Calculated properties

Formula & Case & Theory & Magnetic moment within the O's atomic spheres (at 6.14 fs) [μB] & Magnetic moment within the O's atomic spheres (at 13.39 fs) [μB] & Magnetic moment within the O's atomic spheres (at 22.59 fs) [μB] & Magnetic moment within the O's atomic spheres (at 34.46 fs) [μB] & Magnetic moment within the O's atomic spheres (at 49.48 fs) [μB] & Magnetic moment within the O's atomic spheres (at 72.99 fs) [μB] \\
\hline
pristine Ru(10-10) after an uptake of 17.4 O atoms nm⁻² & recoil ejection of O from the surface, one trajectory with 6.749 eV imparted along the outward normal to the topmost atom, O, held to the surface by 2 O-Ru bonds, 0.92 nm² surface cell at 0 K & r²SCAN molecular dynamics & 0.21 & 0.86 & 1.06 & 1.27 & 1.39 & 1.47 \\